Compound & Symmetry & System & Method & Occupied surface-state energy referenced to the valence band top [eV] & Scalar surface stress ½ Tr f (positive if tensile) [N/m] \\
\hline
Mg3ReH7 & P63/mmc & (11-20) surface, ending in half a plane of H over Mg3ReH3 & DFT-r2SCAN & 0.47 & 0.4 \\